{"formula": "NbVO5", "sg": "P21/m", "xc": "r2SCAN+D3(BJ)", "ρ_calc [g/cm3]": 4.428, "mean nearest-neighbour (NN) spacing [Å]": 1.752, "cell parameter a [Å]": 6.419, "unit-cell edge length b [Å]": 3.668, "lattice constant c [Å]": 7.133, "conventional unit cell angle β [degrees]": 91.05}
{"formula": "La6SbPSe4", "sg": "C2/m", "xc": "r2SCAN", "ρ_calc [g/cm3]": 6.106, "mean nearest-neighbour (NN) spacing [Å]": 3.048, "cell parameter a [Å]": 22.60, "unit-cell edge length b [Å]": 4.364, "lattice constant c [Å]": 7.616, "conventional unit cell angle β [degrees]": 109.5}
{"formula": "SrO2", "sg": "Immm", "xc": "HSE06", "ρ_calc [g/cm3]": 4.322, "mean nearest-neighbour (NN) spacing [Å]": 1.841, "cell parameter a [Å]": 4.209, "unit-cell edge length b [Å]": 4.450, "lattice constant c [Å]": 4.907, "average nearest-neighbor distance at the 8-coordinate Sr site [Å]": 2.569, "measured": "SrO2 (tetragonal, I4/mmm): density 4.78 g/cm³ (298 K)"}
{"formula": "CsZnTlCl4", "sg": "I4mm", "xc": "HSE06", "ρ_calc [g/cm3]": 4.174, "mean nearest-neighbour (NN) spacing [Å]": 2.699, "cell parameter a [Å]": 5.120, "lattice constant c [Å]": 16.52, "Cl-site bond distance averaged over the first neighbor shell [Å]": 2.494}